DFT results

GaAs:S (F-43m, N_S = 3.4×10²⁰ cm⁻³, 1.56% of As sites), neutral dopants in a periodic supercell, undoped r2SCAN lattice parameters, without SOC | LAK on r2SCAN geometries (remark: not checked against measurements) | theoretical undoped host band gap 1.416 eV
InGaZnO$_{4}$ (space group R3m) doped with 1.4×10²¹ cm⁻³ Sn on 11.1% of the Zn sites, crystalline, Ga and Zn in distinct layers, ordered neutral dopants, lattice constants fixed at pristine r2SCAN values, SOC neglected | HSE06 on r2SCAN geometries (remark: not checked against measurements) | theoretical undoped host band gap 2.995 eV
P-4m2 Si$_{3}$Ge with 3.12% of the Ge atoms replaced by P (3.8×10²⁰ cm⁻³), ordered alloy phase, periodic dopants in the neutral charge state, undoped r2SCAN lattice vectors, spin-orbit effects omitted | LAK on r2SCAN geometries (remark: not checked against measurements) | theoretical undoped host band gap 0.928 eV
ZnO (P63mc) with Nb on 2.08% of the Zn sites (8.8×10²⁰ cm⁻³), periodic array of neutral dopants, at the undoped r2SCAN lattice, site symmetry m, no spin-orbit coupling | r2SCAN (remark: not checked against measurements) | theoretical undoped host band gap 1.232 eV
silicon (space group Fd-3m) substitutionally doped with antimony to 9.2×10²⁰ atoms/cm³ (1.85 atomic percent), neutral dopants in a periodic supercell, undoped r2SCAN lattice parameters, without SOC | TASK on r2SCAN geometries (remark: not checked against measurements) | theoretical undoped host band gap 1.024 eV
4H-SiC:Ge (P63mc, [Ge] = 1.3×10²¹ cm⁻³, 2.78% of Si sites), neutral impurity under periodic boundary conditions, hexagonal-layer site surrounded by 4 C, site-symmetry group 3m, cell held at the undoped r2SCAN lattice, without spin-orbit coupling | HSE06 on r2SCAN geometries (remark: not checked against measurements) | theoretical undoped host band gap 3.137 eV
SiGe:P (F-43m, N_P = 2.2×10²⁰ cm⁻³, 0.926% of Ge sites), ordered alloy phase, periodic dopants in the neutral charge state, undoped r2SCAN lattice vectors, spin-orbit effects omitted | TASK on r2SCAN geometries (remark: not checked against measurements) | theoretical undoped host band gap 1.105 eV
InGaZnO$_{4}$ (space group R3m) doped with 3.1×10²¹ cm⁻³ S on 6.25% of the O sites, crystal with Ga and Zn in separate layers, periodic array of neutral dopants, site beside 1 Ga and 3 Zn, at the undoped r2SCAN lattice, site symmetry 3m, no spin-orbit coupling | TASK on r2SCAN geometries (remark: not checked against measurements) | theoretical undoped host band gap 2.669 eV
2H-MoS2 (P63/mmc) with P on 6.25% of the S sites (2.3×10²¹ cm⁻³), bulk layered crystal, periodic array of neutral dopants, at the undoped r2SCAN+rVV10 lattice, no spin-orbit coupling | TASK on r2SCAN+rVV10 geometries (remark: not checked against measurements; the band edge that is followed isn't the host's outermost in this method) | theoretical undoped host band gap 1.225 eV